{"formula": "AuPS4", "sg": "P-1, no. 2", "xc": "r2SCAN+rVV10", "electron DOS mass mde [m0]": 1.4, "Nc at 300 K [cm⁻³]": 4.2e+19, "splitting between the lowest and second-lowest conduction bands [eV]": 0.30, "hole effective mass [m0]": 1.4, "effective hole mass for density of states calculations [m0]": 1.3, "NV (300 K) [cm⁻³]": 3.9e+19}
{"formula": "BaPd2Si", "sg": "Cmcm, no. 63", "xc": "r2SCAN", "ΔHf [eV/atom]": -0.73}